With MS0, we obtain for Y substituting for Mg in MgMoN2 (P63/mmc) (1 in 8) (remark: doubtful) a total magnetic moment per cell of 0.500 Bohr magnetons and a max. atomic spin moment m<sub>s</sub> of 0.069 Bohr magnetons.

Calculations on a zirconium substitutional on scandium in Sc<sub>3</sub>VO<sub>6</sub> (No. 148) (doped with 8.33% zirconium) with DFT-r2SCAN yield a total magnetic moment per cell of 9 Bohr magnetons and a max. atomic spin moment m<sub>s</sub> of 1.991 Bohr magnetons.

With SCAN+rVV10, we obtain for an yttrium substitutional on strontium in BaSr<sub>2</sub>AlO<sub>4</sub>F (No. 140) (site fraction 1/8) a total magnetic moment per cell of 1 Bohr magnetons and a max. atomic spin moment m<sub>s</sub> of 0.518 Bohr magnetons.

Calculations on a phosphorus substitutional on tellurium in CdZn<sub>2</sub>S<sub>2</sub>Te (No. 44) (site fraction 1/5) with r2SCAN+D4 yield a total magnetic moment per cell of 1 Bohr magnetons and a max. atomic spin moment m<sub>s</sub> of 0.290 Bohr magnetons.

With HSEsol, we obtain for a rhenium substitutional on germanium in alpha-GeSe (No. 62) (site fraction 1/16) a total magnetic moment per cell of 1 Bohr magnetons and a max. atomic spin moment m<sub>s</sub> of 1.025 Bohr magnetons.

With vdW-DF, we obtain for a tin substitutional on antimony in CdSb<sub>2</sub>O<sub>6</sub> (No. 162) (site fraction 1/6) a total magnetic moment per cell of 1 Bohr magnetons and a max. atomic spin moment m<sub>s</sub> of 0.104 Bohr magnetons.

Calculations on a tin substitutional on arsenic (site 1 of 2) in ordered In<sub>0.5</sub>Al<sub>0.5</sub>P<sub>0.25</sub>As<sub>0.75</sub> (No. 38) (site fraction 1/12) with DFT-PBEsol (remark: doubtful) yield a total magnetic moment per cell of 0.392 Bohr magnetons and a max. atomic spin moment m<sub>s</sub> of 0.055 Bohr magnetons.

Calculations on a manganese substitutional on zinc in lithium niobate-type ZnGeO<sub>3</sub> (site fraction 1/8) with SOGGA yield a total magnetic moment per cell of 5.001 Bohr magnetons and a max. atomic spin moment m<sub>s</sub> of 4.401 Bohr magnetons.

With DFT (LDA), we obtain for a mercury substitutional on indium in Sc<sub>2</sub>InN<sub>3</sub> (No. 10) (site fraction 1/4) a total magnetic moment per cell of 0.966 Bohr magnetons and a max. atomic spin moment m<sub>s</sub> of 0.195 Bohr magnetons.

With TM, we obtain for a neutral silver vacancy in MgAgCl<sub>3</sub> (No. 148) (40-atom host supercell) a total magnetic moment per cell of 0.999 Bohr magnetons and a max. atomic spin moment m<sub>s</sub> of 0.196 Bohr magnetons.

Calculations on titanium substituting for barium in Ba2LaRuO6 (R-3) (1 out of 8) with DFT-PBEsol (remark: not the ground state) yield a total magnetic moment per cell of 10 Bohr magnetons and a max. atomic spin moment m<sub>s</sub> of 1.377 Bohr magnetons.

With SCAN+rVV10, we obtain for a titanium substitutional on scandium in ScGeTaO<sub>6</sub> (No. 102) (site fraction 1/4) a total magnetic moment per cell of 0.999 Bohr magnetons and a max. atomic spin moment m<sub>s</sub> of 0.659 Bohr magnetons.

With DFT-PBEsol, we obtain for Nb substituting for Ga in Ga2Te5 (I4/m) (12.5% Nb) a total magnetic moment per cell of 1.927 Bohr magnetons and a max. atomic spin moment m<sub>s</sub> of 1.173 Bohr magnetons.

With r2SCAN+rVV10, we obtain for a cobalt substitutional on lithium in CsLiHgSe<sub>2</sub> (No. 119) (site fraction 1/5) (remark: doubtful: the moment doesn't fit the electron count, so bands are partly filled on this k-mesh) a total magnetic moment per cell of 2.493 Bohr magnetons and a max. atomic spin moment m<sub>s</sub> of 2.225 Bohr magnetons.

With HSE03, we obtain for N substituting for Se (next to 1 Pt and 2 Sn) in VSn2PtSe8 (P2/m) (1 in 16) a total magnetic moment per cell of 2.202 Bohr magnetons and a max. atomic spin moment m<sub>s</sub> of 1.826 Bohr magnetons.

Calculations on a vanadium substitutional on molybdenum in Sr<sub>2</sub>CaMoO<sub>6</sub> (No. 14) (site fraction 1/4) with DFT-r2SCAN yield a total magnetic moment per cell of 1 Bohr magnetons and a max. atomic spin moment m<sub>s</sub> of 0.239 Bohr magnetons.

Calculations on a ruthenium substitutional on bismuth in Bi<sub>2</sub>O<sub>2</sub>Se (No. 139) (site fraction 1/18) with DFT-PBEsol (remark: doubtful: the run may have ended in a false, metastable or unconverged electronic or spin state) yield a total magnetic moment per cell of 0.926 Bohr magnetons and a max. atomic spin moment m<sub>s</sub> of 0.590 Bohr magnetons.

With r2SCAN+D3(BJ), we obtain for a neutral antimony antisite on the sulfur site in SbSBr (No. 12) (36-atom host supercell) a total magnetic moment per cell of 1 Bohr magnetons and a max. atomic spin moment m<sub>s</sub> of 0.229 Bohr magnetons.

Calculations on a titanium substitutional on indium in ordered YSc<sub>0.5</sub>In<sub>0.5</sub>N<sub>2</sub> (No. 25) (site fraction 1/4) with r2SCAN+D3(BJ)-ATM (remark: doubtful) yield a total magnetic moment per cell of 0.333 Bohr magnetons and a max. atomic spin moment m<sub>s</sub> of 0.109 Bohr magnetons.

Calculations on a germanium substitutional on aluminum (site 2 of 4) in In<sub>2</sub>Al<sub>4</sub>As<sub>5</sub>Sb (No. 156) (site fraction 1/16) with DFT (LDA) (remark: doubtful: the moment doesn't fit the electron count, so bands are partly filled on this k-mesh) yield a total magnetic moment per cell of 0.682 Bohr magnetons and a max. atomic spin moment m<sub>s</sub> of 0.136 Bohr magnetons.

With DFT-r2SCAN, we obtain for a tungsten substitutional on copper in cubic Cu<sub>3</sub>N (site fraction 1/24) (remark: doubtful: the moment doesn't fit the electron count, so bands are partly filled on this k-mesh) a total magnetic moment per cell of 1.15 Bohr magnetons and a max. atomic spin moment m<sub>s</sub> of 0.487 Bohr magnetons.

With DFT-PBEsol, we obtain for a neutral barium vacancy in BaCoSi (No. 129) (24-atom host supercell) (remark: doubtful) a total magnetic moment per cell of 2.063 Bohr magnetons.

With DFT-PBEsol, we obtain for a silver substitutional on silicon (site 2 of 3) in orthorhombic BaSi<sub>2</sub> (site fraction 1/16) (remark: doubtful) a total magnetic moment per cell of 0.274 Bohr magnetons and a max. atomic spin moment m<sub>s</sub> of 0.026 Bohr magnetons.

With TM, we obtain for the neutral silver self-interstitial in KAgF<sub>4</sub> (No. 140) (24-atom host supercell) a total magnetic moment per cell of 1 Bohr magnetons and a max. atomic spin moment m<sub>s</sub> of 0.130 Bohr magnetons.